Calculations on a surface Ti atom (bonded to 5 O, and to C of the adsorbate; 0.7 Å below the adsorbate-free surface's top heavy atom) beside intact adsorbed pyrrole on bare anatase TiO2(101) (coverage 0.86 per nm²) with PBEsol ΔSCF on r2SCAN+rVV10 geometries (remark: less sure, as electrons probably drifted into a level that the hole pulls down; less sure for a transition metal in a compound) yield a Ti 2p3/2 core-level shift with respect to the substrate line of -0.09 eV.
Calculations on a surface Ti atom (bonded to 10 Si, and to C of the adsorbate; 2.1 Å below the adsorbate-free surface's top heavy atom) beside reacted CF (split into C (on Si and Ti) and F (on Ti)) on pristine C54 TiSi2(001) (coverage 0.64 per nm²) with PBEsol ΔSCF on r2SCAN+rVV10 geometries (remark: its lab check passed, but had no case like this; the thin slab distorts; the surface is metastable, as it has a lower form; other products may be lower) yield a Ti 2p3/2 core-level shift with respect to the substrate line of 0.33 eV.
Calculations on a Ti atom (bonded to 4 Br, and to 4 Ir of the surface) of intact adsorbed TiBr4 on bare Ir(111) (coverage 0.98 per nm²) with RPBE ΔSCF on r2SCAN+rVV10 geometries (remark: not checked against measurements; less sure for a transition metal in a compound) yield a XPS chemical shift of Ti 2p3/2 vs. Ti bonded to 4 Br in TiBr4(g) (adsorbate-free surface work function added) of -3.40 eV.
With PBEsol ΔSCF on r2SCAN+rVV10 geometries, we obtain for a surface Ti atom (bonded to 5 N, and to C of the adsorbate; 0.2 Å above the adsorbate-free surface's top heavy atom) beside the adsorbed product of the step InMe3 → InMe2* + Me* on pristine TiN(100) (coverage 0.86 per nm²) (remark: its lab check passed, but had no case like this; the product may have lower forms) a Ti 2p3/2 core-level shift with respect to the substrate line of 0.28 eV.
With PBEsol ΔSCF on r2SCAN+rVV10 geometries, we obtain for a Ti atom (bonded to 4 Br, and to Co and 3 Si of the surface) of intact adsorbed TiBr4 on clean Si-Co-Si trilayer-terminated CoSi2(111) (coverage 0.91 per nm²) (remark: not checked against measurements; partly dissociated, with a bond stretched by over 18%; at best metastable, as a reacted form is lower; less sure for a transition metal in a compound) a XPS chemical shift of Ti 2p3/2 vs. Ti bonded to 4 Br in TiBr4(g) (adsorbate-free surface work function added) of -3.58 eV.